Task: estimate the r2SCAN result for hexagonal CoSr3C3N3 (0001) (space group P63/m) (5.3 Å thin film).
Answer: surface energy σ 0.67 J/m2

Q: What does MACE-MPA-0+D3(BJ) (machine-learned potential) give for monoclinic HgCd2Mg2SeTe4 (space group Cm)?
A: The cell volume per atom is 33.1 Å^3/atom.